Computed values

r²SCAN run on BaPt3 [R-3m] finished: resistivity times mean free path along worst axis = 160 ×10⁻¹⁶ Ω m²
r²SCAN run on YPt2Zn9 [I41/amd] finished: plasma frequency = 3.14 eV, rms Fermi velocity = 3.75 ×10⁵ m/s, resistivity times mean free path = 21.0 ×10⁻¹⁶ Ω m², lowest plasma frequency = 2.78 eV, highest plasma frequency = 3.30 eV, resistivity times mean free path along best axis = 19.9 ×10⁻¹⁶ Ω m²